Calculated properties

1. alpha-quartz SiO2, point defect Os_Si, charge +1, spin 1/2, about C2 symmetry, nucleus: O with 2 Si at 1.60 to 1.63 Å, 3.47 Å from the atom with the most spin, mean of 2 alike: PBEsol on HSE06 geometries isotropic hyperfine parameter a for ¹⁷O -1.06 MHz, electron–nuclear dipolar coupling constant T for ¹⁷O (A∥ = A_iso + 2T) -0.53 MHz, ¹⁷O quadrupole coupling constant -5.10 MHz, atomic spin population (Voronoi partitioning) 0.002 electrons